| Compound | Symmetry | System | Theory | Remark | Result |
|---|---|---|---|---|---|
| HfSn2Se6 | - | sheet | DFT-LDA | - | electron affinity 6.18 eV |
| SrMgO2 | P3121 | - | LAK | - | mean electron mass 0.42 electron masses |
| (10-10)-oriented Sc2PdGa3 surface | P63/mmc | 13.7 Å thin film | SOGGA | doubtful: it includes the strain energy of another functional's geometry | surface energy 1.45 J/m² |
| Hg3Zn2Te5 | R3m | - | HSE | - | energy of formation -0.40 eV per atom |
| RuCoCu2Al6 | P3m1 | - | MACE-MPA-0 (machine-learned potential) | without LO-TO splitting | top optical phonon 364 cm⁻¹ |
| WMo3S3Se5 | Pm | substitutional chlorine impurity at the sulfur site (Cl_S) (site 1 of 3), sublattice concentration 1/6 | r²SCAN+rVV10 | - | substitution energy 1.09 eV |
| KCl2 | C2/m | - | r²SCAN | - | energy of formation -1.52 eV per atom |
| Na2PtS2 | Cmc21 | - | HISS | - | calculated band gap 2.82 eV |